We ran PBEsol on r2SCAN+rVV10 geometries on layered-perovskite (Ruddlesden–Popper) Sr5Ti4O13 with 2 Ti→Al substitutions and 1 O vacancy per 2 formula units (lowest-energy configuration located, stress-free cell, space-group symmetry C2, ideal RP axes chosen with a ≤ b) (remark: not checked against measurements) and found that its mean Born effective charge of Al along a is 3.96 e, its mean Born effective charge of Al along b is 3.96 e, its mean Born effective charge of Al along c is 2.40 e, its mean Born effective charge of O along a is -2.88 e, its mean Born effective charge of O along b is -2.88 e and its mean Born effective charge of O along c is -2.73 e.